DFT results

Calculations on CsInBiH in P3m1 (-2% biaxial strain in the (0001) plane) with MACE-MPA-0 (machine-learned potential) yield a strain energy of 3.599 meV per atom and an avg. in-plane stress (+ = tension) of -0.852 GPa.
With PET-OMat-S (machine-learned potential), we obtain for an ultrathin sheet of ordered SnSe$_{0.5}$Te$_{0.5}$ (under an in-plane biaxial strain of +1.2%) a strain energy of 2.038 meV per atom and an average in-plane stress (tensile positive) of 1.067 N/m.
Calculations on Mg$_2$Sc$_2$O$_5$ in P6$_3$/mmc (-4.5% strain along [1$\bar{1}$00], no Poisson relaxation) with DFT-PBEsol yield a strain energy of 20.26 meV per atom and an applied uniaxial stress (σ > 0 for tension) of -11.75 GPa.
With hybrid DFT (HSE06), we obtain for SnTe$_2$ in Pa$\bar{3}$ (+3% biaxial strain parallel to (111), zero out-of-plane strain) a strain energy of 12.68 meV per atom and an avg. in-plane stress (+ = tension) of 1.793 GPa.
With PET-OMat-S (machine-learned potential), we obtain for BaLa2Ir in R-3m (-1% biaxial strain in the (0001) plane) a strain energy of 1.448 meV per atom and an avg. in-plane stress (+ = tension) of -0.571 GPa.
Calculations on SrLaCuS$_3$ in Cmcm (under uniaxial strain of +1.6% in the [010] direction) with DFT (r2SCAN) yield a strain energy of 0.891 meV per atom and an applied uniaxial stress (σ > 0 for tension) of 0.845 GPa.
With r2SCAN+D3(BJ), we obtain for Si$_2$C$_3$ in Imma (under biaxial strain of +0.8% in the (010) plane) a strain energy of 2.719 meV per atom and an avg. in-plane stress (+ = tension) of 4.981 GPa.
With DFT-PBEsol, we obtain for Ca$_4$GeTe$_2$S$_3$ in C2 (under uniaxial strain of -0.8% in the [100] direction) a strain energy of 0.423 meV per atom and an applied uniaxial stress (σ > 0 for tension) of -0.657 GPa.
Calculations on ScAl2Ga2N5 in I-4m2 (+1% biaxial strain in the (001) plane) with DFT-PBEsol yield a strain energy of 1.562 meV per atom and an avg. in-plane stress (+ = tension) of 2.210 GPa.
Calculations on LuMn$_2$Sn$_2$ in I4/mmm (under biaxial strain of -4.5% in the (100) plane) with MACE-MPA-0 (machine-learned potential) (remark: not the ground state) yield a strain energy of 18.75 meV per atom and an avg. in-plane stress (+ = tension) of -3.052 GPa.
With PET-OMAD-S (machine-learned potential), we obtain for LuNi$_3$Si$_2$ in P6/mmm (under biaxial strain of +1.5% in the (0001) plane) a strain energy of 4.295 meV per atom and an avg. in-plane stress (+ = tension) of 3.323 GPa.
With PET-OMat-S (machine-learned potential), we obtain for TiPdNi$_4$ in F$\bar{4}$3m (+2.4% strain along [001], no Poisson relaxation) a strain energy of 6.217 meV per atom and an applied uniaxial stress (σ > 0 for tension) of 6.561 GPa.
With DFT-PBEsol, we obtain for K2SnSeTe in P21/m (+2.25% uniaxial strain along [010]) a strain energy of 1.818 meV per atom and an applied uniaxial stress (σ > 0 for tension) of 0.723 GPa.
With mBEEF, we obtain for ordered Cd$_{0.5}$Hg$_{0.5}$S in R3m (under biaxial strain of +1.5% in the (10$\bar{1}$0) plane) a strain energy of 2.517 meV per atom and an avg. in-plane stress (+ = tension) of 1.225 GPa.
Calculations on Sr$_3$Mg$_2$P$_4$ in C2/m (under biaxial strain of +2% in the (100) plane) with PET-OMat-S (machine-learned potential) yield a strain energy of 6.309 meV per atom and an avg. in-plane stress (+ = tension) of 1.965 GPa.
Calculations on B20 CoSi (under uniaxial strain of +1% in the [111] direction) with DFT-PBEsol yield a strain energy of 1.069 meV per atom and an applied uniaxial stress (σ > 0 for tension) of 3.229 GPa.